Computed values

Compound & Symmetry & Case & Functional & Remark & Result \\
\hline
dissociation of adsorbed (CH₃)₂NNH₂ to adsorbed N(CH₃)₂ and NH₂ on the Mo(110) surface with CH₂CHCH₂ preadsorbed at a coverage of 2.7 nm⁻² & - & 1.12 nm² of surface per periodic cell & rev-vdW-DF2 & the layer rearranges into a higher form than its reference, and a lower one may exist & N-N distance in the transition state (breaking bond) 1.80 Å; magnitude of the transition state's imaginary frequency (rigid slab) 540 cm-1; net Bader charge on the adsorbate in the transition state -0.23 e; zero-point correction to the forward barrier -0.09 eV \\
zinc-blende Si₀.₅Ge₀.₅ & - & boron–antimony complex (B_Si–Sb_Si), an ordered alloy, charge 0, Cs symmetry, local vibrational mode: the 2nd highest of 3 & PBEsol at r²SCAN's lattice & - & harmonic wavenumber (64-site cell, one k-point) 562 cm-1 \\
aminated m-HfO₂(001) surface with bridging NH₂ and bridging OH coverages of 3.8 and 3.8 nm⁻², respectively & - & C atom (bonded to 3 F and C; one of 2 alike) of intact adsorbed hexafluoroacetylacetone (enol), areal coverage of 0.95 per square nanometer & r²SCAN ΔSCF on r²SCAN+rVV10 geometries & not checked against measurements; the surface is metastable, as it has a lower form; at best metastable, as a reacted form is lower; a bond of the surface opens & core-level C 1s binding-energy shift (relative to C bonded to 3 F and C in gaseous Hhfac, a mean over 2 such atoms) -2.55 eV; initial-state part of the C 1s shift (relative to C bonded to 3 F and C in gaseous Hhfac, a mean over 2 such atoms) -1.36 eV; final-state (screening) part of the C 1s shift (relative to C bonded to 3 F and C in gaseous Hhfac, a mean over 2 such atoms) -1.19 eV \\
ordered Hf₀.₅Zr₀.₅O₂ & Pc, No. 7 & yttrium–vacancy complex (Y_Zr–V_O), polar orthorhombic phase, Hf and Zr in alternate (001) planes, charge 0, spin 1/2, on the O site with 1 Hf and 2 Zr at a mean 2.11 Å, about C1 symmetry, nucleus: O with 2 Zr at 2.10 to 2.36 Å and 2 Hf at 2.17 to 2.20 Å, 2.2 Å from the atom with the most spin & DD-PBE0 on HSE06 geometries & the sign means little, as η is near 1 & quadrupole coupling eQVzz/h of ¹⁷O -0.87 MHz \\
bare MgO(100) & - & ordered monolayer of the amine C18H39N (R-NH2 → RNH2*, R = octadecyl), 3.79 molecules per nm², 1 per cell & rev-vdW-DF2 & - & number of gauche bonds in the tails 0 per cell; mean number of bonds to the surface 1 per molecule; bond length from the molecule's N to the surface's Mg 2.28 Å \\
reconstructed clean β-Si₃N₄(0001) surface after adsorption of 4.0 H/nm² & - & removal of one surface atom as NH3(g), simulation cell with a 1.50 nm² cross-section parallel to the surface & rev-vdW-DF2//r²SCAN+rVV10 & not checked against measurements; an upper bound & removal energy (at the easiest site found, with any ligands taken from the surface) 6.21 eV \\
α-cristobalite SiO₂(101) slab with single (Q3) silanols at a coverage of 4.9 nm⁻² & - & C atom (in C10H10O3Sc; bonded to H, O and 2 C; one of 2 alike) of the adsorbed product of the step O-Sc(C5H5)2* + O3 → O-Sc(C5H5)(C5H5O3)* (earlier: ScCp3 binds at O-H and loses Cp as CpH), areal coverage of 0.61 per square nanometer & r²SCAN+rVV10 & the product may have lower forms & bond length C-H 1.09 Å; bond length C-O 1.45 Å; shortest bond length C-C 1.52 Å; longest bond length C-C 1.55 Å; height above the adsorbate-free surface's top heavy atom 1.2 Å \\
LaCl3(10-10) & - & reaction La* + 3 Cl* + iPrOH(g) → La vacancy + LaCl2(OiPr)(g) + HCl(g) at a top La atom (originally bonded to 8 Cl), 1.96 nm² cell & rev-vdW-DF2//r²SCAN+rVV10 & r2SCAN+rVV10 missed its lab check on which materials etch & overall reaction energy per atom removed 4.83 eV \\
gas-phase dissociative ionization e⁻ + CoCp(N2) → CoCp⁺ + N2 + 2 e⁻ & - & - & CCSD(T)//ωB97X-D3(BJ) & not checked against measurements; some of this molecule's thresholds have a large triples correction & thermochemical threshold energy at 0 K 7.95 eV \\
a-InGaO (In:Ga = 1:2) & - & In atom (bonded to 5 O at 2.02 to 2.22 Å), non-defective cell, melt-quench realization 3 & r2SCAN & such values missed their lab check, which had only other elements; a learned potential made the glass & quadrupole coupling C_Q of ¹¹⁵In 339 MHz; field-gradient asymmetry η 0.77 \\
amorphous ZrO2 on amorphous Al2O3 & - & Zr atom (bonded to 4 O at 1.94 to 2.01 Å; 2.4 Å from the defect's centre; 1.1 Å into the amorphous ZrO2 from the interface) at an O vacancy (charge +2; 1.1 Å into the amorphous Al2O3 from the interface) in a stack & HSE06 & one small model of the interface & intrinsic-atomic-orbital (IAO) charge of Zr (ground state) 1.66 e \\
4H-carborundum & - & scandium–fluorine complex (Sc_Si–Fᵢ), 4H polytype, charge +1, spin 1/2, on the quasi-cubic site of Si, about Cs symmetry, nucleus: Si with 4 C at 1.84 to 1.97 Å and 1 Sc at 2.60 Å, 1.88 Å from the atom with the most spin & HSE06 & - & net spin on the atom (in its Voronoi cell) 0.008 electrons; net s spin on the atom (in its PAW sphere) -0.002 electrons; net p spin on the atom (in its PAW sphere) -0.005 electrons; net d spin on the atom (in its PAW sphere) 0.009 electrons \\
the aqueous cleavage of the B-O bond of B(OH)2-OSi(OH)3 (a cluster model of borosilicate glass) by HF with H3O⁺ & - & 3 further explicit waters, etchant at 1 mol/L, its parts already together, a second alternative to the lowest path found, associative path & PBE0-D3(BJ)/SMD//B3LYP-D4 & this method missed its lab check & Gibbs energy barrier at 25 °C (largest rise from the reactants or any minimum reached first) 46.9 kJ/mol \\
perovskite SrTiO3 with 4 Ba for Sr in 8 formula units & - & one quasi-random cell, (111) film at 0% biaxial strain, space group Cc, pseudocubic axes a ≤ b ≤ c & LDA & not checked against measurements; for one orientation of the dopants; the cell is polar, so this may be a frozen ferroelectric's response; omits the quantum motion that keeps real SrTiO3 non-polar; includes local shifts around the defects & ionic polarization from formal charges 12.5 μC/cm² \\
Si–N bond scission by aqueous HF/HCl in the SiN_x model cluster Si(NHSiH₃)(NH₂)₂-NH₂ & - & associative mechanism, 3 additional explicit waters, preformed etchant complex at 1 mol/L & ωB97M-V/C-PCM//B3LYP-D4 & this method missed its lab check & Gibbs energy of the reactant complex relative to the separated reactants (25 °C) -39.6 kJ/mol; Gibbs energy of the first transition state relative to the separated reactants (Si-O forms, 25 °C) -27.4 kJ/mol; Gibbs energy of the first intermediate relative to the separated reactants (adduct, 25 °C) -51.1 kJ/mol; Gibbs energy of the second intermediate relative to the separated reactants (adduct, 25 °C) -46.6 kJ/mol; Gibbs energy of the third intermediate relative to the separated reactants (adduct, 25 °C) -95.4 kJ/mol; Gibbs energy of the fourth intermediate relative to the separated reactants (adduct, 25 °C) -93.5 kJ/mol \\
Si(100)-(2×1) with the dangling bond of each dimer atom saturated by H & - & band of the symmetric Mo-O stretch of O bonded to Mo (one mode per cell) at the reacting site after the step Si-H* + MoO2Cl2 → Si-MoO2Cl* + HCl, cell covering 1.2 square nanometres & PBEsol & another conformer than in r2SCAN+rVV10; the product may have lower forms & harmonic wavenumber 994 cm-1 \\
In-Ga-Zn oxide (amorphous, 2:1:3 metal atomic ratio) & - & Zn atom (bonded to 5 O; 2.41 Å from the defect) at interstitial H (charge -1; as a hydroxyl; nearest metals Zn at 2.3 Å, Zn at 2.4 Å, Ga at 2.7 Å, Zn at 2.9 Å and Ga at 3.0 Å) & r2SCAN & not checked against measurements; a learned potential made the glass; it may ionize in a larger cell; metals trap two of the electrons, and in HSE06 such forms are almost never as stable as charge +1; without the cell's charged background, about 0.2 eV higher per unit of positive charge; with the core hole its sign may differ & initial-state Zn 1s binding-energy shift (relative to its element's mean in the defect-free film) -0.34 eV; initial-state Zn 1s binding-energy shift (relative to the same atom without the defect) -0.11 eV \\
a-InZnO (In:Zn = 5:1) & - & O atom (neighbours In at 2.14 Å (which has 5 O), In at 2.15 Å (3 O), Zn at 2.19 Å (5 O), In at 2.34 Å (6 O); 3.02 Å from the defect) at an O vacancy holding one H (charge 0; as H on metal; the missing O was bonded to 4 In; nearest metals In at 1.8 Å, In at 2.4 Å, In at 2.7 Å, In at 2.7 Å and Zn at 3.4 Å) & LAK on r²SCAN geometries & a learned potential made the glass; it may ionize in a larger cell; this form is never the stable one in HSE06 & net s spin on the atom (in its PAW sphere) 0.004 electrons; net p spin on the atom (in its PAW sphere) 0.045 electrons \\
single P-for-N substitution in a free-standing monolayer of beta-ZrNCl & - & - & rev-vdW-DF2 & a further charge may be stable & most stable charge with Fermi level in mid gap 0.00 e \\
the reaction CH3CH2OH* → CH3CHOH* + H* on Ru(0001) precovered with 1.3 dmpd per nm² & - & 1.59 nm² cell, dmpd: 2,4-dimethylpentadienyl & harmonic transition-state theory on RPBE//rev-vdW-DF2 & - & log10 of the backward rate constant in s⁻¹ (300 °C, per site at unit coverages) 7.0 \\
Mo_i in amorphous TeO₂ & - & defect charge +3, ensemble average over cells & r2SCAN & a learned potential made the glass; a saddle is unconfirmed & Bader charge of Mo (at the transition state of migration) 2.46 e; net spin moment (at the transition state of migration) 1 μB; distance from Mo to its nearest atom (at the transition state of migration) 1.73 Å; strain energy of the glass (at the transition state of migration) 13.94 eV \\
beta-Ga2O3 & C2/m & Ca on Ga's site next to Cl on O's site, charge +2, spin 1, on the Ga site with 4 O at a mean 1.84 Å and the O site with 3 Ga at a mean 1.91 Å, about C1 symmetry, nucleus: Ga with 6 O at 1.88 to 2.07 Å, 3.89 Å from the atom with the most spin & r²SCAN on HSE06 geometries & - & quadrupole coupling eQVzz/h of ⁶⁹Ga -27.0 MHz; net spin on the atom (in its Voronoi cell) -0.010 electrons \\
a bilayer of SnSSe (S-Sn-Se from the bottom) on HfSe2 midway between AbC AcB and AbC BaC stacking & - & sites lettered from the bottom, anions in capitals, strained to a common lattice & LDA & not checked against measurements; rough, as the gap is nearly or fully closed & energy relative to AbC AcB stacking 23.38 meV per unit cell; interlayer spacing between the facing atomic planes 2.972 Å; electrostatic potential step (vacuum above minus below) 213.8 mV \\
(La, V)-codoped t-HfO₂ (P42/nmc) with dopants on 6.25% and 6.25% of cation sites, respectively & - & cell and ions relaxed to zero stress, single Hf₂₈La₂V₂O₆₄ SQS cell & PBEsol & not checked against measurements; the tetragonal cell is distorted, and is tetragonal only on average; the cell is held, and may deform if free & mean optical permittivity 5.29 \\
diffusion of the Si vacancy along the coincidence interface of B20 CoSi(001) with O-terminated α-quartz SiO2(0001) & - & matched at 8:7 surface cells, rotated by 0°, SiO2 strained by 2.9% and 1.8% & r2SCAN & this method missed its lab check; an idealized interface; the host has moments that may be an artifact; not relaxed in its magnetic state; r2SCAN probably overstates its magnetism; the interface was relaxed in a higher electronic state & segregation energy from the same defect in bulk CoSi (negative if bound) -1.36 eV \\
C & Fd-3m & Al on C's site next to a vacancy of C, charge 0, spin 1/2, about Cs symmetry, nucleus: C with 3 C at 1.51 to 1.52 Å and 1 Al at 2.06 Å, with the most spin & r²SCAN on HSE06 geometries & - & net spin on the atom (in its Voronoi cell) 0.269 electrons \\
sapphire (aluminum(III) oxide) & - & lanthanum–vacancy complex (La_Al–V_O), charge +1, spin 1/2, about C1 symmetry, nucleus: La with 10 O at 2.15 to 3.00 Å, part of the defect, 2.99 Å from the atom with the most spin & PBEsol on HSE06 geometries & - & net spin on the atom (in its Voronoi cell) 0.217 electrons \\
added oxygen atom in amorphous Ta₅₀Si₂₀N₃₀ & - & mean across simulation boxes, uncorrected for zero-point motion & RPBE on rescaled r²SCAN geometries & not checked against measurements; a most stable site has a host atom moved to another place, and a lower one may have been missed; the glass itself settled at a site, which makes this unsure; a site's energy may be too low, if the glass itself settled; a learned potential made the glass & solution energy at the most stable site (per atom, from triplet O2 gas) -3.04 eV \\
amorphous In₂O₃ & - & O atom (bonded to 4 In; 2.77 Å from the defect) at interstitial H (charge -1; as H on metal; nearest metals In at 1.7 Å, In at 2.2 Å, In at 2.6 Å, In at 2.8 Å and In at 2.9 Å) & HSE06 on r²SCAN geometries & such values missed their lab check; a learned potential made the glass; usually not the lowest form at this charge & quadrupole coupling C_Q of ¹⁷O -1.88 MHz \\
cubic SrTiO₃ (Pm-3m) containing 2.1×10²¹ cm⁻³ substitutional Ta on Ti sites (12.5% site fraction) & - & neutral dopants in a periodic supercell, undoped r2SCAN lattice parameters, without SOC & TASK on r²SCAN geometries & not checked against measurements; forms that distort the whole host were lower & number of free electrons per dopant 1 \\
InP (F-43m) with Al on 3.12% of the In sites (6.1×10²⁰ cm⁻³) & - & periodic array of neutral dopants, at the undoped r2SCAN+rVV10 lattice, no spin-orbit coupling & r2SCAN & the same calculation in HSE06 missed its lab check & calculated change in the band gap on doping (between the host-like band edges) 0.031 eV \\
wurtzite CdSe (P6₃mc) containing 1.1×10²¹ cm⁻³ of Br on the Se site (6.25% substitution) & - & non-SOC calculation, ordered array of charge-neutral dopants, undoped r2SCAN+rVV10 cell parameters & LAK on r²SCAN geometries & not checked against measurements & Fermi level above the conduction band edge 1.374 eV \\